When I2Sr (Fm-3m) (under biaxial strain of -1.5% in the (001) plane) is calculated with PBE+D3(BJ) (remark: doubtful), the conduction-band effective mass is 0.52 m₀.
We ran GGA-PBEsol on high quartz (O2Si) (under biaxial strain of -0.8% in the (0001) plane) and found that its energy difference ΔE with respect to the unstrained lattice is 0.865 meV atom⁻¹ and its mean in-plane stress σ_∥ (positive = tensile) is -1.148 GPa.
When CrN3Nb2 (P-6m2) is calculated with WC, the D(E) averaged from about 0.4 eV below to about 0.4 eV above E_F is 0.457 states/eV per atom.
When SnSi3O8 (Fmm2) is calculated with rigid-ion Morse (force field) (remark: without LO-TO splitting), the top zone-centre optical mode is 1058 1/cm.
We ran HSE on Si2CGe (P-6m2) (at 8 GPa) and found that its calculated energy band gap is 0.0 eV.
We ran PBE+U on HgCrV3O10 (C2/m) and found that its lattice parameter a is 22.97 Å, its lattice parameter b is 3.699 Å, its c-axis length is 9.815 Å and its conventional unit-cell parameter β is 92.90 °.
We ran GGA-PBEsol on InN3Sc2 (P4/mmm) (uniaxial strain ε = +4.5% along [001]) and found that its lattice parameter a is 3.165 Å, its c-axis length is 14.30 Å, its ρ_calc is 5.720 g/cm^3, its nearest-neighbor distance averaged over all atoms is 2.238 Å, its shortest N–neighbor distance in the first coordination shell is 2.238 Å and its d_max from N to its first coordination shell is 2.462 Å.
When ClCsFH (Ima2) (-1.5% (010) biaxial strain, out-of-plane dimension fixed) is calculated with GGA-PBEsol, the calculated energy band gap is 5.3 eV.
When C5NbTa2V2 (Immm) (+2.4% uniaxial deformation along [010], cell otherwise fixed) is calculated with MACE-MPA-0 (machine-learned potential), the energy difference ΔE with respect to the unstrained lattice is 11.34 meV atom⁻¹ and the axial stress under uniaxial loading (tensile positive) is 13.83 GPa.
We ran PBE+D3(BJ) on HfSSe3V (P3m1) (ferromagnetic) and found that its ΔE_f is -1.1 eV per atom.
When BaSrCoNiO5 (Pmmm) (at 8 GPa) is calculated with GGA-PBE, the lattice parameter a is 3.698 Å, the lattice parameter b is 5.456 Å, the c-axis length is 5.489 Å, the ρ_calc is 6.336 g/cm^3, the nearest-neighbor distance averaged over all atoms is 2.033 Å and the shortest Ba–neighbor distance in the first coordination shell is 2.715 Å.
When ReS4W (P-6m2) is calculated with GGA-PBE (remark: doubtful: it includes the strain energy of another functional's geometry), the ΔE_f is -0.5 eV per atom.
When GeO6Si2 (C222) (uniaxial strain ε = +3% along [010]) is calculated with GGA-PBE, the volume is 15 Å³/atom.
When antiperovskite Ca3OPb is calculated with rSCAN (remark: doubtful: the differences between the cells may be largely numerical noise or rounding; without LO-TO splitting), the top zone-centre optical mode is 283 1/cm.
We ran MACE-MPA-0 (machine-learned potential) on NbO4Y (P-4m2) and found that its frequency of the lowest Γ-point optical mode (negative values denote imaginary frequencies) is -182.6 1/cm.
When Li2NbO7SrTa (P4/nmm) is calculated with GGA-PBE (remark: doubtful: it includes the strain energy of another functional's geometry), the ΔE_f is -2.8 eV per atom.
We ran GGA-PBE on In2NSb (R3m) (uniaxial strain ε = +1.5% along [11-20]) (remark: doubtful) and found that its mean magnitude of the group velocity on the Fermi surface is 4.845 10⁵ m/s.
When Ga2InN3 (Cm) (under biaxial strain of +1% in the (100) plane) is calculated with PET-OMAD-S+D3(BJ) (machine-learned potential), the energy difference ΔE with respect to the unstrained lattice is 2.747 meV atom⁻¹ and the mean in-plane stress σ_∥ (positive = tensile) is 3.444 GPa.
When GaN2Sc (R-3m) (+3% uniaxial deformation along [11-20], cell otherwise fixed) is calculated with LDA, the m_h* (harmonic average over directions) is 0.590 m₀.
We ran GGA-PBEsol on C2Mo (P6222) and found that its ΔE_f is 1.1 eV per atom.
We ran GGA-PBE on ClMn2P (R3m) and found that its magnetic moment is 0.0 Bohr magnetons per atom.
We ran LDA on Ga-II (I-43d) (uniaxial strain ε = +1.5% along [110]) and found that its D(E) averaged from about 0.2 eV below to about 0.2 eV above E_F is 0.435 states/eV per atom.
We ran GGA-PBEsol on I6K2LiSb (Fm-3m) and found that its m_h* (harmonic average over directions) is 0.729 m₀.
When a two-dimensional (2D) nanosheet of CoNbTe2 (-2% equibiaxial in-plane strain) is calculated with r²SCAN, the electron work function is 4.5 eV.
We ran PBE+U on CuMnNiO4 (Cmcm) and found that its magnetic moment is 0.6 Bohr magnetons per atom.
We ran GGA-PBE on LiNaNb2O6 (R3) and found that its ΔE_f is -2.6 eV per atom.
When KO6Sn2Y (Amm2) is calculated with HSEsol, the calculated lowest direct bandgap is 3.883 eV.
We ran r²SCAN on Ni3O6Te (R3) (under biaxial strain of -1% in the (0001) plane) and found that its magnetic moment is 0.2 Bohr magnetons per atom.
We ran HSE06@PBE on HfO8Si2Zr (I-4m2) (uniaxial strain ε = +3% along [001]) and found that its calculated energy band gap is 6.7 eV.
We ran GGA-PBE on Si4GeC3 (P-43m) (-0.5% uniaxial strain along [111]) and found that its volume is 13 Å³/atom.
When MgO5Zn4 (P3m1) (uniaxial strain ε = +3% along [1-100]) is calculated with GGA-PBEsol, the volume is 12 Å³/atom.
When spinel CdLu2Se4 (under biaxial strain of +1.5% in the (110) plane) is calculated with GGA-PBE, the conduction-band effective mass is 0.13 m₀.